Benchmark for forsterite (Mg2SiO4) (Pnma)

Grüneisen parameter at 300 K: calculated: r2SCAN, quasi-harmonic to first order 1.26; DFT-r2SCAN 1.3 | expt.: 1.16 (thermodynamic gamma); 1.2 (forsterite, 300 K, approximate, principal values along a, b and c); 1.17; 1.29 (300 K)
Poisson's ratio: calculated: rev-vdW-DF2 0.238; DFT-HSE06 0.241; DFT-r2SCAN 0.238; DFT-PBE 0.243; r2SCAN+rVV10 0.238; DFT-PBEsol 0.244; PBE0 0.241; vdW-DF-cx 0.236; vdW-DF3-opt2 0.237; MS2 0.241; r2SCAN+D3 0.237; DFT (LDA) 0.246; optB86b-vdW 0.238; rVV10 0.243 | expt.: 0.247 (forsterite, polycrystal, 298 K, nonporous synthetic aggregate)
Density: calculated: r2SCAN0 3.29 g/cm³; DFT-r2SCAN 3.23 g/cm³; r2SCAN+rVV10 3.26 g/cm³; r2SCAN+U 3.23 g/cm³; derived from the RPA on the volume (on r2SCAN's orbitals) 3.235 g/cm³; DFT-PBEsol 3.219 g/cm³; DFT-HSE06 3.23 g/cm³; r2SCANh 3.25 g/cm³; HSEsol 3.29 g/cm³ | expt.: 3.222 g/cm³ (300 K)